Formula, System, Method, Remark, Result
gaseous SnMe3(OAc)⁻, "doublet, rearranged, anion of: (acetato)trimethyltin", ωB97X-D3(BJ), the ion is at best metastable, Sn Hirshfeld charge 0.34 e; Hirshfeld spin population ρ_spin(Sn) 0.59
gaseous SnHEt, name: ethylhydridotin, ωB97X-D3(BJ), -, Sn Hirshfeld charge 0.31 e; Hirshfeld charge of the lone H atom attached to the central Sn atom -0.14 e; Hirshfeld charge on the ethyl group -0.17 e
gaseous SnH2Cl2, name: dichlorodihydridotin, ωB97X-D3(BJ), -, Sn Hirshfeld charge 0.51 e; Hirshfeld partial charge on each hydrogen atom -0.06 e; Hirshfeld partial charge on each chlorine atom -0.20 e
gaseous SnMe⁻, "triplet, anion of: methyltin", ωB97X-D3(BJ), -, Sn Hirshfeld charge -0.64 e; methyl ligand charge (Hirshfeld) -0.36 e; Hirshfeld spin population ρ_spin(Sn) 1.86; methyl Hirshfeld spin population 0.14